DFT results

hydroxylated m-ZrO₂(-111) slab with 4.5 bridge-bonded OH per nm² of surface, surface Zr atom (bonded to 6 O, and to N of the adsorbate; 1.4 Å below the adsorbate-free surface's top heavy atom) beside intact adsorbed Hf(NMe2)4, adsorbate coverage of 0.75 per nm² / HSE06 ΔSCF on r²SCAN+rVV10 geometries (remark: its lab check passed, but had no case like this; its calibration, in a metal, may not carry over; a bond of the surface opens; less sure for a transition metal in a compound) / EB(Zr 3d5/2) (adsorbate-free surface E_vac = 0, calibrated to one experimental line): 186.06 eV
bare Al(111), Zr atom (bonded to 4 N, and to 2 Al of the surface) of intact adsorbed Zr(NMe2)4, coverage 0.91 per nm² / RPBE ΔSCF on r²SCAN+rVV10 geometries (remark: its lab check passed, but had no case like this; its calibration, in a metal, may not carry over; less sure for a transition metal in a compound) / binding energy of the Zr 3d5/2 photoemission line (zero at the Fermi level, calibrated using one measured line): 180.30 eV
hydroxylated (0001) surface of α-Al₂O₃ with a bridging OH density of 15.3 nm⁻², Zr atom (in Cl2Zr; bonded to 2 Cl, and to 3 O of the surface) of the adsorbed product of the step O-H* + O-ZrCl3* → (O)2ZrCl2* + HCl (earlier: ZrCl4 binds at O-H and loses Cl as HCl), adsorbate coverage of 0.73 per nm² / PBEsol ΔSCF on r²SCAN+rVV10 geometries (remark: its lab check passed, but had no case like this; its calibration, in a metal, may not carry over; the product may have lower forms; less sure for a transition metal in a compound) / EB(Zr 3d5/2) (adsorbate-free surface E_vac = 0, calibrated to one experimental line): 185.55 eV
Mo(110) with half a monolayer of O adsorbed at three-fold hollows in a (2×1) pattern, Zr atom (in C9H24N3Zr; bonded to 3 N, H and C, and to 2 O of the surface) of reacted Zr(NEtMe)4 (split into C9H24N3Zr (on Mo and O) and C3H8N (on Mo)), adsorbate coverage of 0.55 per nm² / RPBE ΔSCF on r²SCAN+rVV10 geometries (remark: its lab check passed, but had no case like this; its calibration, in a metal, may not carry over; other products may be lower; less sure for a transition metal in a compound) / binding energy of the Zr 3d5/2 photoemission line (zero at the Fermi level, calibrated using one measured line): 180.42 eV